Relaxed structures from a DFT study of In on Si's site near the interface of amorphous SiO2 on amorphous InGaZnO4

They can include metastable forms and reference structures, such as a clean host or a free molecule. Learned potentials proposed many of the starting structures, and made any amorphous part.

A periodic cell (Ga20In21O150Si34Zn20, charge +1), relaxed in HSE06:
245
Lattice="11 0 0 0 11 0 0 0 26.3236" pbc="T T T"
Si 9.328 10.099 0.113
O 7.643 9.975 0.24
O 9.785 0.566 0.419
O 6.753 1.907 0.369
O 4.698 3.755 0.527
O 1.598 7.506 0.52
Zn 8.878 2.175 0.568
Zn 0.463 5.821 0.603
Ga 6.297 0.182 0.733
O 2.216 2.511 0.739
O 2.223 10.471 0.826
In 5.423 5.793 0.881
O 9.552 6.065 0.974
O 6.652 7.464 1.099
O 10.043 9.054 1.156
In 8.623 7.627 1.815
Ga 0.974 8.72 1.925
Zn 3.032 3.883 1.993
In 1.95 1.008 2.214
O 9.102 3.229 2.17
O 1.083 4.732 2.195
O 6.045 10.8 2.493
O 4.359 5.403 2.665
Zn 4.63 9.399 2.767
Ga 10.735 3.597 2.869
O 2.775 8.47 2.858
O 0.042 7.48 3.093
O 0.794 10.261 3.116
O 6.029 2.824 3.21
O 0.492 2.005 3.347
Zn 7.897 2.506 3.446
O 3.528 10.95 3.41
O 3.16 2.552 3.475
O 8.199 8.575 3.597
Ga 5.589 4.503 3.792
Zn 3.705 6.99 3.76
Zn 7.456 10.324 3.827
O 7.068 5.581 3.872
Zn 0.848 5.892 3.904
In 5.063 1.208 4.049
O 8.586 0.863 4.229
Ga 2.253 9.846 4.188
O 5.186 8.217 4.31
O 10.413 4.5 4.515
In 10.656 0.627 4.674
Zn 6.895 7.391 4.742
In 9.965 8.132 4.75
O 2.464 6.115 4.948
Ga 2.575 2.186 5.192
O 6.241 10.915 5.291
In 8.472 4.954 5.357
O 1.737 0.562 5.461
O 4.84 4.596 5.483
O 7.35 3.2 5.623
O 2.638 8.996 5.725
O 10.546 9.82 5.667
O 8.562 6.964 5.767
O 4.266 1.866 5.935
Zn 5.163 9.31 6.02
O 0.192 6.968 6.098
In 7.902 1.235 6.347
O 10.075 1.863 6.345
O 1.913 3.549 6.326
Ga 3.22 4.987 6.302
Zn 10.884 3.643 6.357
Ga 1.896 7.502 6.507
Ga 5.741 3.568 6.774
O 6.3 8.017 7.084
O 9.475 4.799 7.306
In 2.081 10.459 7.304
O 3.025 6.385 7.46
Zn 10.091 9.811 7.535
O 4.287 10.192 7.545
O 8.244 10.55 7.495
O 6.201 1.916 7.643
Ga 10.097 6.604 7.565
Ga 4.581 1.016 7.665
O 6.629 4.884 7.833
O 4.041 3.906 7.909
Ga 7.611 8.902 7.991
O 1.548 8.577 8.137
O 2.79 1.28 8.265
Zn 10.345 1.617 8.345
O 9.289 8.113 8.257
Ga 2.401 3.07 8.375
Zn 5.848 6.665 8.44
O 0.342 10.971 8.431
O 8.502 2.22 8.638
Ga 8.038 4.026 8.701
O 0.57 3.214 8.751
O 0.462 6.144 8.828
In 2.389 7.023 9.402
O 4.43 7.69 9.511
O 5.101 0.753 9.613
Ga 6.868 1.528 9.559
Ga 10.904 4.656 9.699
O 6.917 9.229 9.689
In 4.809 9.683 9.699
Zn 4.846 4.089 9.804
Zn 0.761 9.581 9.904
O 9.074 4.915 9.956
O 3.089 3.062 10.239
O 6.617 3.323 10.161
O 6.513 6.347 10.418
O 2.723 10.066 10.359
In 2.93 1.077 10.641
O 3.688 5.6 10.639
O 10.193 10.388 10.831
O 1.415 8.044 11.081
In 8.254 9.74 11.149
O 7.515 0.762 11.153
Ga 8.119 5.935 11.191
Ga 4.953 6.869 11.269
O 0.712 4.894 11.352
O 9.643 2.516 11.579
Zn 2.564 4.318 11.601
O 9.201 7.316 11.73
Ga 10.477 0.906 11.86
O 1.276 1.436 12.045
In 7.567 2.749 12.142
O 4.832 8.611 12.05
O 3.902 0.206 12.285
In 0.322 6.869 12.364
In 2.771 9.193 12.518
Zn 10.703 3.739 12.617
O 7.712 4.831 12.615
O 5.533 2.386 12.832
O 7.537 9.194 13.122
O 4.931 6.182 13.163
Si 4.857 0.984 13.295
O 2.39 7.056 13.302
O 9.845 10.906 13.409
O 3.046 4.403 13.488
Zn 8.802 7.862 13.631
O 10.632 5.388 13.675
Ga 5.67 9.08 13.706
Si 3.438 5.979 13.85
O 10.672 8.344 13.807
O 1.356 10.302 13.887
O 5.963 10.966 13.87
Zn 7.893 0.115 13.988
O 8.227 2.025 14.121
O 10.87 2.513 14.144
In 1.679 1.4 14.187
Si 10.826 9.873 14.233
In 6.82 5.698 14.327
O 3.805 1.53 14.45
O 3.919 9.328 14.518
In 4.598 3.414 14.609
Si 9.495 2.517 15.015
O 8.651 6.51 14.979
Si 9.886 5.459 15.105
O 6.051 7.621 15.051
O 6.195 4.192 15.385
O 9.23 4.036 15.487
O 3.577 5.862 15.468
O 10.27 10.044 15.764
O 1.752 1.985 16.14
Si 3.876 9.711 16.101
O 10.977 5.855 16.206
O 9.71 1.564 16.302
O 6.495 7.845 16.408
O 5.251 10.498 16.428
O 7.795 10.88 16.427
O 2.604 10.563 16.568
Si 9.412 0.039 16.718
O 4.106 3.74 16.921
Si 3.611 5.308 16.988
O 3.96 8.394 17.034
Si 6.397 0.264 17.222
O 6.043 1.851 17.186
Si 2.272 1.005 17.275
O 2.139 5.3 17.628
Si 5.284 7.639 17.562
Si 0.542 5.631 17.679
O 4.754 6.123 17.793
Si 4.776 2.59 17.898
O 3.607 1.505 18.072
O 9.767 10.761 18.254
O 1.175 0.781 18.424
O 0.382 7.053 18.421
O 10.703 4.495 18.469
O 6.486 10.801 18.764
O 5.978 8.239 18.902
Si 10.768 0.668 19.17
O 10.002 2.08 19.326
O 5.278 3.25 19.271
O 2.545 8.024 19.632
Si 10.377 3.579 19.764
Si 1.08 7.366 19.827
Si 5.929 9.649 19.756
O 4.364 9.861 20.115
O 3.129 4.051 20.461
O 0.054 0.008 20.602
Si 4.717 3.915 20.63
O 1.262 5.981 20.618
O 0.165 8.394 20.65
O 0.694 3.445 20.68
O 9.186 4.192 20.694
O 5.268 5.423 20.82
Si 3.337 8.829 20.795
Si 1.76 4.545 21.131
O 6.71 9.721 21.158
Si 0.621 9.746 21.42
O 2.234 9.694 21.608
O 4.101 7.716 21.707
O 5.073 3.013 21.912
Si 5.029 6.438 22.056
Si 8.881 3.997 22.274
O 6.501 6.952 22.424
O 7.618 3.031 22.496
O 1.913 4.687 22.72
Si 6.828 10.349 22.676
O 6.157 0.823 22.754
O 8.947 8.028 22.825
Si 6.183 2.418 22.925
O 10.953 9.766 22.869
O 8.424 10.585 22.918
O 10.216 3.462 23.002
O 8.559 5.418 23.031
Si 7.881 6.896 23.219
O 4.358 5.578 23.278
Si 9.473 9.463 23.4
O 6.219 9.381 23.791
Si 2.928 5.079 23.898
O 5.818 2.853 24.449
Si 10.615 3.474 24.577
O 2.382 6.383 24.701
O 0.779 2.389 24.839
O 3.003 3.731 24.805
O 7.61 6.95 24.822
O 9.606 9.434 24.993
O 3.024 0.953 25.108
O 2.861 9.113 25.067
O 10.933 4.961 25.177
O 9.177 3.2 25.309
Si 2.288 2.393 25.442
In 8.737 5.289 25.614
In 6.214 8.488 25.608
Si 2.783 7.602 25.696
Si 3.21 10.506 25.873
Si 5.985 3.214 26.024
O 4.337 7.289 26.149
O 6.898 4.564 26.228
O 4.824 10.326 26.29

A periodic cell (Ga20In21O150Si34Zn20, net moment 1 μB), relaxed in HSE06:
245
Lattice="11 0 0 0 11 0 0 0 26.3236" pbc="T T T"
O 6.857 4.557 0.104
Si 9.277 10.082 0.078
O 4.689 10.331 0.095
O 7.583 9.97 0.152
O 9.706 0.562 0.369
O 6.668 1.904 0.41
O 1.536 7.498 0.549
Zn 8.812 2.165 0.596
O 4.598 3.788 0.585
Zn 0.417 5.82 0.603
Ga 6.244 0.161 0.718
O 2.129 2.495 0.742
O 2.055 10.433 0.831
In 5.375 5.826 0.956
O 9.517 6.068 1.034
O 6.649 7.473 1.134
O 9.966 9.077 1.176
In 8.619 7.627 1.916
Ga 0.935 8.766 1.916
Zn 2.998 3.881 1.981
In 1.899 1.014 2.22
O 9.074 3.218 2.19
O 1.058 4.747 2.198
O 6.067 10.802 2.489
O 4.335 5.428 2.713
Zn 4.618 9.412 2.718
Ga 10.703 3.621 2.885
O 2.715 8.49 2.853
O 10.974 7.522 3.101
O 6.023 2.865 3.204
O 0.748 10.282 3.153
O 3.512 10.959 3.342
O 0.467 2.032 3.357
O 3.156 2.549 3.445
Zn 7.883 2.508 3.495
O 8.176 8.569 3.7
Ga 5.586 4.535 3.815
Zn 3.672 7.023 3.761
Zn 0.817 5.937 3.889
Zn 7.417 10.322 3.881
In 5.048 1.223 4.006
O 7.047 5.646 3.958
O 5.151 8.238 4.247
Ga 2.249 9.868 4.177
O 8.575 0.85 4.263
O 10.373 4.559 4.509
In 10.659 0.63 4.685
In 9.978 8.192 4.806
O 2.427 6.161 4.944
Zn 6.847 7.423 4.883
Ga 2.593 2.219 5.175
O 6.15 10.911 5.271
O 1.783 0.578 5.415
In 8.437 4.983 5.411
O 4.797 4.609 5.474
O 7.329 3.196 5.602
O 2.682 9.024 5.721
O 10.65 9.841 5.744
O 4.294 1.907 5.919
O 8.63 6.996 5.896
Zn 5.043 9.331 5.957
O 0.21 7.039 6.139
O 10.127 1.91 6.3
O 1.91 3.575 6.255
Zn 10.914 3.695 6.334
Ga 3.176 5 6.277
In 7.954 1.293 6.375
Ga 1.913 7.55 6.536
Ga 5.674 3.537 6.753
O 6.251 7.958 6.91
O 9.477 4.803 7.307
In 2.072 10.509 7.264
O 8.257 10.489 7.314
O 3.001 6.38 7.456
Ga 10.04 6.654 7.548
O 6.184 1.868 7.643
Zn 10.108 9.854 7.622
O 4.293 10.171 7.577
Ga 4.58 0.984 7.652
O 6.636 4.923 7.687
Ga 7.559 8.877 7.801
O 4.037 3.916 7.901
O 2.83 1.276 8.238
O 1.635 8.637 8.197
Zn 10.414 1.688 8.307
O 9.235 8.161 8.339
O 0.391 0.038 8.41
Ga 2.441 3.045 8.447
Zn 5.763 6.645 8.38
O 8.524 2.205 8.476
Ga 8.016 4.025 8.597
O 0.609 3.283 8.683
O 0.383 6.19 8.82
In 2.356 6.951 9.413
Ga 6.88 1.478 9.504
O 4.41 7.645 9.466
O 6.903 9.187 9.503
O 5.123 0.704 9.704
Ga 10.844 4.666 9.672
In 4.819 9.616 9.735
Zn 4.878 4.086 9.803
O 6.677 3.336 9.934
O 9.001 4.863 9.944
Zn 1.02 9.613 9.955
O 3.159 3.047 10.246
O 6.405 6.249 10.416
O 3.636 5.566 10.587
O 2.899 10.109 10.706
O 10.32 10.25 10.665
In 8.54 9.23 10.76
In 3.174 1.118 10.884
O 7.805 0.79 10.967
O 1.492 7.978 11.109
Ga 8 5.843 11.207
O 9.901 2.566 11.32
O 0.714 4.945 11.263
Ga 4.873 6.779 11.31
Ga 10.528 0.847 11.599
Zn 2.558 4.297 11.6
O 9.105 7.245 11.6
In 7.871 2.802 11.783
O 1.273 1.42 11.863
O 4.768 8.521 12.026
O 5.761 2.503 12.313
In 0.267 6.841 12.338
Zn 10.947 3.672 12.583
O 7.576 4.713 12.59
O 7.601 9.363 12.582
In 2.749 8.957 12.744
O 3.646 1.04 12.949
Zn 7.904 0.241 13.059
O 9.949 0.02 13.204
O 4.666 5.801 13.159
O 5.986 0.107 13.537
Si 5.134 1.493 13.467
O 2.54 4.284 13.489
O 10.488 5.346 13.544
O 2.274 6.963 13.465
O 10.485 8.394 13.545
Ga 5.808 9.214 13.483
Zn 8.534 7.887 13.577
O 8.275 2.061 13.823
In 5.876 4.148 13.778
O 1.361 10.219 13.821
In 1.792 1.411 13.945
Si 3.182 5.699 13.953
Si 10.774 9.886 14.041
O 10.942 2.498 14.118
O 6.694 7.917 14.406
O 4.093 9.287 14.511
O 5.085 2.468 14.723
Si 9.481 2.458 14.842
Si 9.92 5.371 15.051
O 8.922 6.627 15.161
O 9.166 3.972 15.359
O 6.672 4.7 15.641
O 3.522 5.716 15.555
O 10.183 9.994 15.554
O 2.202 1.733 15.854
In 7.056 6.735 15.959
O 9.589 1.489 16.124
O 0.12 5.553 16.102
Si 4.186 9.65 16.102
O 5.396 10.707 16.259
Si 9.444 10.964 16.62
O 2.872 10.341 16.741
O 7.868 10.659 16.763
O 4.629 8.362 16.964
O 4.55 3.879 17.081
Si 3.54 5.13 17.076
Si 2.57 0.907 17.153
Si 6.464 0.218 17.34
O 6.374 1.832 17.462
O 2.058 4.74 17.592
Si 0.583 5.407 17.62
Si 5.024 2.603 17.948
O 6.668 6.904 17.854
O 3.846 1.508 17.959
O 4.112 6.202 18.149
O 10.108 10.713 18.058
O 1.383 0.973 18.243
O 0.642 6.907 18.244
Si 5.186 7.414 18.162
O 10.549 4.516 18.492
O 6.191 10.596 18.816
Si 0.006 0.679 18.987
O 10.121 2.012 19.235
O 5.339 3.144 19.448
O 5.389 8.195 19.567
Si 10.312 3.52 19.744
Si 1.125 7.359 19.707
O 2.524 8.179 19.654
Si 5.635 9.732 20.044
O 0.063 8.334 20.45
O 0.305 10.969 20.393
O 3.068 3.952 20.486
O 1.35 6.021 20.572
O 4.142 10.092 20.577
O 0.597 3.522 20.709
Si 4.655 3.865 20.699
O 9.05 3.994 20.661
O 5.15 5.399 20.891
Si 3.201 8.839 20.983
Si 1.73 4.563 21.119
Si 0.48 9.663 21.301
O 6.587 9.892 21.329
O 3.911 7.658 21.85
O 1.991 9.467 21.841
O 4.949 3.035 22.049
Si 4.91 6.422 22.117
Si 8.77 3.934 22.251
O 6.369 6.984 22.463
O 7.516 2.977 22.559
O 10.614 9.861 22.621
O 1.861 4.726 22.716
O 8.778 8.041 22.846
O 8.454 5.406 22.892
Si 6.61 10.398 22.878
O 5.952 0.864 23.032
O 10.107 3.45 23.016
Si 6.065 2.461 23.051
Si 7.773 6.844 23.198
O 8.182 10.6 23.227
O 4.311 5.548 23.369
Si 9.305 9.469 23.419
Si 2.862 5.049 23.925
O 5.93 9.366 23.892
O 5.759 2.998 24.55
Si 10.505 3.474 24.586
O 2.909 3.679 24.802
O 2.322 6.328 24.777
O 7.531 6.856 24.814
O 0.663 2.383 24.859
O 9.661 9.385 24.986
O 2.903 0.91 25.132
O 2.797 9.08 25.102
O 10.83 4.962 25.188
O 9.071 3.213 25.337
Si 2.178 2.361 25.447
In 6.166 8.427 25.642
In 8.66 5.285 25.705
Si 2.726 7.574 25.733
Si 3.102 10.476 25.913
Si 5.913 3.244 26.135
O 4.281 7.283 26.209

A periodic cell (Ga20In21O150Si34Zn20, net moment 1 μB), relaxed in HSE06:
245
Lattice="11 0 0 0 11 0 0 0 26.3236" pbc="T T T"
O 6.883 4.555 0.024
O 4.752 10.331 0.012
Si 9.287 10.071 0.111
O 7.6 9.968 0.209
O 9.743 0.551 0.35
O 6.706 1.898 0.384
O 4.642 3.768 0.54
O 1.549 7.508 0.524
Zn 8.845 2.158 0.554
Zn 0.429 5.817 0.594
Ga 6.256 0.169 0.724
O 2.173 2.507 0.72
O 2.139 10.462 0.813
In 5.384 5.801 0.911
O 9.523 6.065 0.982
O 6.632 7.459 1.115
O 9.978 9.071 1.209
In 8.599 7.604 1.862
Ga 0.941 8.722 1.927
Zn 2.996 3.879 1.983
In 1.926 1.008 2.2
O 9.07 3.215 2.152
O 1.052 4.729 2.179
O 6.042 10.782 2.487
O 4.328 5.404 2.676
Ga 10.703 3.593 2.85
O 2.749 8.468 2.842
Zn 4.621 9.382 2.756
O 0 7.473 3.081
O 0.764 10.25 3.124
O 5.999 2.826 3.18
O 0.451 1.992 3.305
O 3.125 2.535 3.445
Zn 7.868 2.497 3.443
O 3.518 10.943 3.371
O 8.157 8.542 3.643
Ga 5.57 4.502 3.786
Zn 3.675 6.993 3.765
Zn 7.437 10.304 3.833
O 7.036 5.6 3.903
Zn 0.808 5.888 3.907
In 5.054 1.196 4.028
O 8.565 0.85 4.212
Ga 2.245 9.852 4.171
O 5.159 8.208 4.303
O 10.382 4.491 4.494
In 10.641 0.622 4.653
In 9.953 8.146 4.748
Zn 6.863 7.384 4.847
O 2.435 6.102 4.927
Ga 2.561 2.176 5.174
O 6.216 10.897 5.277
O 1.726 0.544 5.423
In 8.445 4.926 5.351
O 4.795 4.572 5.455
O 7.321 3.171 5.575
O 2.609 8.991 5.703
O 10.463 9.842 5.682
O 8.597 6.934 5.805
O 4.252 1.849 5.903
Zn 5.119 9.306 6.003
O 0.187 6.983 6.059
In 7.919 1.231 6.336
O 10.083 1.848 6.317
O 1.887 3.537 6.277
Ga 3.178 4.967 6.28
Zn 10.875 3.633 6.356
Ga 1.882 7.502 6.504
Ga 5.688 3.531 6.737
O 6.29 7.977 7.022
O 9.451 4.776 7.279
In 2.052 10.457 7.286
O 3.014 6.374 7.431
Ga 10.023 6.615 7.483
O 4.258 10.143 7.534
O 8.166 10.557 7.547
Ga 4.554 0.96 7.642
O 6.169 1.873 7.579
Zn 10.038 9.83 7.56
O 6.594 4.886 7.744
O 4.014 3.888 7.876
Ga 7.559 8.876 7.991
O 1.551 8.581 8.13
O 2.779 1.255 8.216
O 9.254 8.122 8.244
Zn 10.358 1.631 8.354
Ga 2.402 3.03 8.398
Zn 5.752 6.632 8.398
O 0.316 10.965 8.424
O 8.499 2.217 8.518
O 0.567 3.235 8.709
Ga 7.975 4.009 8.65
O 0.4 6.151 8.733
Ga 6.862 1.456 9.413
In 2.329 6.979 9.377
O 4.397 7.652 9.475
O 5.106 0.69 9.568
Ga 10.828 4.681 9.624
O 6.919 9.116 9.717
Zn 4.852 4.085 9.768
In 4.798 9.63 9.774
O 8.997 4.887 9.924
Zn 0.854 9.594 9.919
O 6.623 3.256 10.016
O 3.122 3.029 10.219
O 6.357 6.161 10.439
O 3.563 5.56 10.548
O 2.75 10.09 10.461
In 3.063 1.078 10.788
O 7.632 0.681 10.926
O 10.362 10.361 10.935
In 8.411 9.676 11.049
O 1.423 7.991 11.053
Ga 8.001 5.853 11.202
O 0.614 4.958 11.267
Ga 4.821 6.779 11.271
O 9.877 2.428 11.468
Zn 2.443 4.288 11.527
O 9.045 7.279 11.697
In 7.839 2.561 11.883
Ga 10.737 0.872 11.988
O 4.753 8.552 11.987
O 1.464 1.564 12.167
O 4.128 0.277 12.349
In 0.246 6.908 12.344
O 7.678 4.585 12.504
Zn 10.718 3.781 12.575
In 2.741 9.104 12.621
O 5.791 2.425 12.671
O 7.648 9.402 13.026
O 4.61 5.777 13.056
Si 4.974 1.172 13.388
O 2.271 6.965 13.362
O 9.941 0.015 13.484
O 2.496 4.267 13.468
Ga 5.711 9.214 13.518
O 10.473 5.431 13.608
Zn 8.621 7.789 13.615
In 5.958 4.235 13.655
O 10.501 8.38 13.694
O 1.401 10.166 13.781
O 6.056 0.071 13.922
Si 3.153 5.719 13.89
Zn 7.98 0.188 14.049
O 6.563 7.57 14.011
O 8.306 2.118 14.055
O 10.934 2.647 14.148
In 2.018 2.173 14.231
Si 10.884 9.859 14.198
O 4.032 1.877 14.456
O 4.093 9.192 14.55
Si 9.557 2.567 15.006
Si 9.97 5.465 15.136
O 8.89 6.669 15.237
O 6.289 4.604 15.542
O 3.477 5.714 15.479
O 9.267 4.069 15.554
In 6.959 6.397 15.849
O 10.363 10.002 15.753
O 0.206 5.719 16.127
Si 3.991 9.681 16.111
O 9.744 1.542 16.239
O 1.784 2.05 16.238
O 5.357 10.481 16.408
O 2.716 10.594 16.453
O 7.887 10.809 16.475
Si 9.509 0.01 16.689
O 4.289 3.691 17.014
Si 3.64 5.152 16.996
Si 2.384 0.987 17.246
O 6.569 7.78 17.163
O 3.997 8.45 17.159
Si 6.485 0.167 17.287
O 6.225 1.767 17.349
O 2.18 5.08 17.697
Si 0.646 5.571 17.658
Si 4.897 2.524 17.929
O 4.621 6.101 17.882
Si 5.168 7.631 17.925
O 3.735 1.416 18.061
O 9.877 10.761 18.226
O 0.553 7.047 18.325
O 1.312 0.699 18.427
O 10.648 4.578 18.472
O 6.472 10.589 18.801
Si 10.882 0.665 19.129
O 10.126 2.09 19.243
O 5.331 3.158 19.364
O 5.547 8.165 19.42
Si 10.368 3.597 19.727
O 2.582 8.183 19.652
Si 1.158 7.42 19.761
Si 5.815 9.682 19.964
O 4.31 10.083 20.435
O 3.108 3.965 20.476
O 0.073 0.027 20.592
O 9.121 4.113 20.649
O 1.395 6.047 20.566
O 0.155 8.394 20.568
O 0.649 3.545 20.69
Si 4.698 3.877 20.651
O 5.181 5.416 20.84
Si 3.305 8.911 20.914
Si 1.776 4.587 21.107
O 6.715 9.805 21.287
Si 0.555 9.729 21.407
O 2.138 9.665 21.737
O 4.004 7.728 21.797
O 5.031 3.033 21.984
Si 4.958 6.45 22.064
Si 8.836 3.974 22.237
O 6.435 6.97 22.409
O 7.587 3.003 22.505
O 1.892 4.74 22.703
O 8.852 8.033 22.832
O 10.83 9.752 22.828
Si 6.757 10.382 22.811
O 6.085 0.849 22.912
O 8.506 5.413 22.949
Si 6.146 2.448 22.985
O 10.172 3.467 22.986
O 8.34 10.601 23.131
Si 7.813 6.867 23.195
O 4.337 5.587 23.316
Si 9.401 9.436 23.449
Si 2.901 5.078 23.9
O 6.092 9.377 23.858
O 5.812 2.944 24.494
Si 10.56 3.479 24.561
O 2.349 6.357 24.741
O 0.724 2.393 24.829
O 2.96 3.71 24.781
O 7.543 6.887 24.803
O 9.616 9.326 25.035
O 2.964 0.936 25.099
O 2.823 9.099 25.075
O 10.874 4.965 25.168
O 9.123 3.203 25.299
Si 2.236 2.384 25.425
In 8.689 5.282 25.637
In 6.176 8.452 25.634
Si 2.744 7.594 25.711
Si 3.152 10.497 25.878
Si 5.953 3.229 26.078
O 4.296 7.29 26.184

A periodic cell (Ga20In21O150Si34Zn20, charge -1), relaxed in HSE06:
245
Lattice="11 0 0 0 11 0 0 0 26.3236" pbc="T T T"
O 6.876 4.556 0.038
O 4.736 10.343 0.017
Si 9.282 10.071 0.1
O 7.593 9.974 0.201
O 9.733 0.56 0.287
O 6.701 1.905 0.386
O 4.628 3.778 0.54
O 1.559 7.523 0.539
Zn 8.845 2.158 0.566
Zn 0.438 5.839 0.587
Ga 6.25 0.175 0.711
O 2.161 2.51 0.72
O 2.126 10.467 0.818
In 5.385 5.809 0.921
O 9.537 6.086 0.984
O 6.656 7.451 1.109
O 9.979 9.101 1.215
In 8.62 7.62 1.879
Zn 2.988 3.896 1.987
Ga 0.968 8.756 1.952
O 9.068 3.253 2.131
In 1.925 1.025 2.213
O 1.059 4.755 2.167
O 6.038 10.807 2.473
O 4.32 5.433 2.672
Ga 10.702 3.624 2.838
Zn 4.6 9.422 2.752
O 2.736 8.512 2.866
O 6.001 2.881 3.145
O 10.991 7.503 3.079
O 0.77 10.284 3.139
O 0.428 2.014 3.273
O 3.107 2.554 3.439
O 3.52 10.974 3.377
Zn 7.873 2.565 3.452
O 8.158 8.59 3.628
Ga 5.587 4.551 3.775
Zn 3.669 7.03 3.759
Zn 7.453 10.355 3.817
O 7.056 5.648 3.859
Zn 0.808 5.921 3.902
In 5.065 1.242 3.99
O 8.578 0.902 4.193
Ga 2.237 9.927 4.236
O 5.159 8.238 4.27
O 10.384 4.536 4.472
In 10.657 0.664 4.661
Zn 6.858 7.423 4.826
In 9.949 8.183 4.75
O 2.43 6.15 4.919
Ga 2.582 2.199 5.196
O 6.224 10.945 5.242
In 8.46 4.992 5.346
O 1.747 0.565 5.432
O 4.818 4.671 5.443
O 7.343 3.237 5.519
O 2.615 9.025 5.741
O 10.452 9.881 5.668
O 4.311 1.948 5.847
O 8.577 6.992 5.785
Zn 5.126 9.345 5.951
O 0.173 7.001 6.062
O 1.902 3.6 6.241
In 7.942 1.294 6.31
O 10.098 1.92 6.286
Zn 10.898 3.699 6.349
Ga 3.188 5.024 6.268
Ga 1.861 7.541 6.511
Ga 5.701 3.606 6.71
O 6.283 8.006 6.979
O 9.473 4.841 7.272
O 2.976 6.404 7.44
In 2.119 10.471 7.428
O 6.203 1.952 7.522
Ga 10.053 6.664 7.525
O 4.319 10.208 7.469
O 8.181 10.604 7.499
Ga 4.591 1.028 7.583
Zn 10.065 9.876 7.557
O 6.631 4.955 7.704
O 4.04 3.963 7.862
Ga 7.558 8.924 7.916
O 2.813 1.378 8.041
O 1.479 8.575 8.134
O 9.247 8.174 8.225
Zn 10.378 1.688 8.324
O 0.316 0.03 8.403
Ga 2.424 3.103 8.385
Zn 5.778 6.687 8.412
O 8.518 2.28 8.466
Ga 7.99 4.065 8.625
O 0.585 3.3 8.681
O 0.385 6.212 8.807
Ga 6.871 1.527 9.359
In 2.344 7.036 9.403
O 5.138 0.758 9.491
O 4.41 7.686 9.476
O 6.9 9.154 9.635
Ga 10.836 4.702 9.651
In 4.799 9.686 9.702
Zn 4.855 4.12 9.763
O 9.004 4.886 9.934
O 2.747 10.259 9.931
O 6.629 3.316 9.977
Zn 0.879 9.615 9.967
O 3.127 3.04 10.202
O 6.36 6.185 10.449
O 3.557 5.581 10.541
O 7.676 0.759 10.834
In 3.062 1.077 10.762
In 8.398 9.748 10.939
O 10.366 10.378 10.888
Ga 7.997 5.841 11.226
O 1.53 8.065 11.165
O 0.648 4.968 11.277
Ga 4.82 6.769 11.3
O 9.917 2.45 11.462
Zn 2.475 4.288 11.543
O 9.087 7.226 11.685
In 7.862 2.588 11.851
Ga 10.744 0.87 11.96
O 1.485 1.49 12.146
O 4.691 8.48 12.067
O 4.189 0.199 12.214
In 0.194 6.907 12.32
O 7.644 4.566 12.508
Zn 10.779 3.769 12.607
O 5.819 2.353 12.673
O 7.684 9.496 12.83
In 2.767 8.848 12.965
O 4.555 5.641 13.055
Si 4.984 1.068 13.324
O 10.017 0.025 13.474
O 2.454 4.154 13.487
O 2.221 6.83 13.466
Ga 5.824 9.094 13.539
O 10.479 5.402 13.606
Zn 8.551 7.819 13.589
In 5.958 4.153 13.707
O 10.489 8.375 13.675
Zn 7.976 0.162 13.841
Si 3.138 5.581 13.937
O 1.437 10.118 13.877
O 6.027 10.979 13.941
O 8.32 2.069 14.008
O 6.635 7.557 14.09
In 2.002 2.042 14.235
O 10.953 2.586 14.151
Si 10.886 9.837 14.206
O 4.005 1.746 14.378
O 4.123 9.1 14.633
Si 9.558 2.511 14.985
Si 9.968 5.427 15.136
O 8.933 6.637 15.285
O 9.268 4.012 15.519
O 3.471 5.601 15.522
O 6.285 4.557 15.58
O 10.342 9.962 15.749
In 6.952 6.4 15.762
O 0.238 5.614 16.114
O 9.717 1.495 16.229
O 1.807 1.911 16.25
Si 4.031 9.585 16.191
O 5.364 10.434 16.457
O 2.733 10.457 16.565
O 7.886 10.735 16.552
Si 9.495 10.965 16.69
O 4.282 3.595 17.042
Si 3.637 5.058 17.044
O 4.086 8.341 17.215
Si 6.499 0.103 17.336
Si 2.407 0.884 17.293
O 6.646 7.565 17.322
O 6.246 1.705 17.415
O 2.168 4.982 17.733
Si 0.646 5.503 17.65
Si 4.906 2.45 17.97
O 4.579 5.995 17.977
Si 5.219 7.492 18.009
O 3.755 1.332 18.103
O 9.91 10.722 18.221
O 0.563 6.993 18.299
O 1.34 0.656 18.494
O 10.63 4.542 18.481
O 6.467 10.511 18.846
Si 10.886 0.627 19.141
O 10.13 2.052 19.248
O 5.315 3.106 19.404
O 5.538 8.081 19.506
O 2.565 8.149 19.647
Si 10.357 3.56 19.73
Si 1.141 7.385 19.739
Si 5.805 9.612 20.001
O 3.092 3.948 20.505
O 0.133 8.364 20.539
O 4.299 10.031 20.46
O 9.1 4.065 20.645
O 1.367 6.025 20.57
O 0.037 10.995 20.615
O 0.631 3.522 20.708
Si 4.681 3.842 20.675
O 5.183 5.374 20.87
Si 3.281 8.865 20.915
Si 1.754 4.571 21.119
O 6.701 9.772 21.325
Si 0.53 9.687 21.4
O 2.111 9.623 21.733
O 3.955 7.676 21.813
O 5 2.999 22.013
Si 4.938 6.421 22.076
Si 8.814 3.95 22.231
O 6.402 6.968 22.427
O 7.567 2.979 22.512
O 1.868 4.745 22.715
O 8.826 8.012 22.826
O 10.817 9.696 22.829
Si 6.747 10.365 22.837
O 6.076 0.831 22.948
O 8.477 5.397 22.915
Si 6.129 2.431 23.004
O 10.15 3.459 22.99
Si 7.792 6.843 23.189
O 8.332 10.581 23.151
O 4.325 5.561 23.334
Si 9.386 9.404 23.454
Si 2.882 5.072 23.911
O 6.075 9.366 23.884
O 5.802 2.946 24.507
Si 10.543 3.482 24.563
O 0.704 2.394 24.831
O 2.941 3.703 24.785
O 2.344 6.355 24.758
O 7.538 6.861 24.799
O 9.6 9.287 25.039
O 2.942 0.934 25.097
O 2.816 9.101 25.078
O 10.864 4.969 25.165
O 9.109 3.211 25.305
Si 2.216 2.38 25.429
In 6.188 8.44 25.647
In 8.684 5.282 25.665
Si 2.745 7.599 25.72
Si 3.139 10.5 25.883
Si 5.943 3.234 26.091
O 4.299 7.298 26.189
